Sn segregated at the Σ7 (321)[1̄11] symmetric tilt grain boundary in fcc Au, substituting for Au 0.6 Å from the boundary plane, one solute atom per 0.95 nm² by r2SCAN meta-GGA (remark: this method missed its lab check) => impurity segregation energy with respect to the substitutional position in bulk Au (negative = attractive) -0.46 eV